Simulation summary

| Crystal | Symmetry | Theory | Result |
|---|---|---|---|
| hexagonal ZnRh3Y2 | P6_3/mmc, #194 | r2SCAN meta-GGA | mean atomic volume 17.7 Å³/atom |
| rhombohedral Zn7Cu2Ca3 | R-3m, #166 | r2SCAN meta-GGA | shear modulus 32.0 GPa; Young's modulus (Y) 82.7 GPa; Poisson's ratio 0.29; density 5.49 g/cm^3; hydrostatic bulk modulus 65.8 GPa; A_U 0.10 |
| BaPd2Ge | Pmmn | r2SCAN meta-GGA | bulk modulus 60 GPa |
| orthorhombic Ba3Si5 | Cmcm, #63 | r2SCAN meta-GGA | bulk resistivity times mean free path along the axis where the product is largest 42.3 ×10⁻¹⁶ Ω m² |
| orthorhombic C7H5CuN3O2 | Pnma, #62 | r2SCAN+rVV10 | O NQCC (absolute value) 6.85 MHz; highest zero-field quadrupole resonance frequency of the O nuclei 1.82 MHz |
| orthorhombic Ti2Mg3O7 | Cmc2_1, #36 | r2SCAN meta-GGA | shear modulus 89.1 GPa; Young's modulus (Y) 228 GPa; Poisson's ratio 0.28; density 3.85 g/cm^3; hydrostatic bulk modulus 170 GPa; A_U 0.24 |
| trigonal Sn2Sb2Te5 | P-3m1, #164 | r2SCAN+rVV10 | shortest Sn–Te bond length 2.96 Å; shortest Sb–Te bond length 3.02 Å |
| cubic Cu2NiTi | F-43m, #216 | r2SCAN meta-GGA | average Bader charge of Ti 1.45 e; average Bader charge of Ni -0.67 e; average Bader charge of Cu -0.39 e |